Simulation summary

We ran r2SCAN+rVV10 on a sheet of WSeTe (space group Pmmn) (2 layers) and found that its cleavage energy is 0.37 J m-2.
When substitutional Y on the Zr site (Y_Zr) (site 1 of 3) in Zr3SSe5 (space group P3m1) (substituted fraction x = 1/12) is calculated with optB88-vdW, the computed widest band gap in the vicinity of the Fermi level is 0.239 eV and the computed electronic gap between occupied and empty levels is 0.000 eV.
When a (010) film of Sr4RhAg (about 14 Å thick (on the ordered crystal's own axes), with Ca for the outermost Sr) is calculated with vdW-DF-C09, the work function φ is 1.79 eV.
When substitutional I on the Se site (I_Se) in TiSe (space group P-6m2) (substituted fraction x = 1/18) is calculated with GFN1-xTB (tight binding), the density of states within about 0.4 eV of the Fermi energy is 3.308 states/eV per atom.
We ran MACE-MPA-0 (machine-learned potential) on a LaAgO(100) slab (space group P4/nmm) (8.0 Å thin film) and found that its surface energy is 0.65 J m-2.
We ran GGA-PBEsol on a neutral Sn vacancy (next to 6 As) in Sn2AsTe (space group P-3m1) (36-atom cell, from the pure elements) and found that its E_form is 0.98 eV.
We ran HSE on an Ag2HgGeSe2Te2(110) slab (space group Fmm2) (15.3 Å thin film) and found that its ionisation energy is 5.68 eV.
When a neutral I antisite on the Mg site (I_Mg) in Li2MgI4 (space group Cmmm) (42-atom supercell) is calculated with r²SCAN, the total spin moment ms of the cell is 3 Bohr magnetons.
We ran HSE on a Nb2CSi(11-20) slab (space group P63/mmc) (8.0 Å thin film) (remark: doubtful: it includes the strain energy of another functional's geometry) and found that its surface energy is 2.66 J m-2.
When a Co2NiAl3(101) slab (space group P4/mmm) (10.7 Å thin film) is calculated with r2SCAN+rVV10, the work function φ is 4.15 eV.
When Sc2Ga3AlN6 (space group C2/m) is calculated with mBEEF (remark: doubtful), the directionally averaged hole effective mass (harmonic mean) is 1.050 m₀.
When substitutional Si on the Se site (Si_Se) (6-fold site) in Sb2Se2Te (space group R3m) (substituted fraction x = 1/14) is calculated with PET-OMat-S+D3(BJ) (machine-learned potential), the ΔE_sub is 1.82 eV.
When a WPt12(001) slab (space group Im-3) (11.1 Å thin film) is calculated with GAM, the density of states within about 0.2 eV of the Fermi energy is 1.229 states/eV per atom.
When substitutional Cu on the Au site (Cu_Au) (site 1 of 3) in Pd2Au5Ag (space group Pbam) (substituted fraction x = 1/20) is calculated with BLYP, the density of states within about 0.4 eV of the Fermi energy is 0.318 states/eV per atom.
We ran GGA-PBEsol on a (100) film of Na3CrO4 (about 10 Å thick (on the ordered crystal's own axes), with Se for the outermost O) and found that its avg. NN distance rNN is 1.992 Å, its height difference Δz between the highest and lowest atoms is 9.907 Å and its nearest-neighbour separation between a substitutional atom and the host film is 2.298 Å.
When a two-dimensional (2D) nanosheet of o-SiP2 (space group Pnma) (3 monolayers) is calculated with LDA, the ionisation energy is 5.81 eV.
We ran LDA on a neutral missing Cd atom (v_Cd) in spinel CdIn2Se4 (supercell size: 28 atoms, reference: pure elements) (remark: doubtful: it includes the strain energy of another functional's geometry) and found that its E_form is 2.99 eV.
We ran r²SCAN on neutral He in an interstitial position (He_i) in Cr3N (space group P312) (24-atom supercell) and found that its density of states within about 0.4 eV of the Fermi energy is 0.781 states/eV per atom.
When substitutional Cu on the Au site (Cu_Au) in NbAu2 (space group Cmcm) (substituted fraction x = 1/24) is calculated with r2SCAN+SOC, the density of states within about 0.4 eV of the Fermi energy is 0.547 states/eV per atom.
Measurements on bulk LaPt (Cmcm) find a band gap of 0 eV (a metal, no gap). When a LaPt(110) slab (space group Fm-3m) (8.4 Å thin film) is calculated with HSE, the computed VBM–CBM gap is 0.00 eV.
When the (101) surface of Ti4FeZn (space group P4/mmm) (11.3 Å film) is calculated with optB86b-vdW, the work function φ is 3.44 eV.
We ran HSE on an Y2Pd2Au(100) slab (space group P4/mbm) (14.8 Å thin film) and found that its computed VBM–CBM gap is 0.00 eV.
When CaLaAgTe3 (space group Cmcm) is calculated with r²SCAN, the formation energy is -1.42 eV atom⁻¹.
When a Cr2GaC(11-20) slab (space group R3m) (4.2 Å thin film) is calculated with GGA-PBEsol, the avg. NN distance rNN is 2.030 Å, the z_max − z_min of the slab's atomic positions is 2.882 Å and the minimum interatomic distance is 1.849 Å.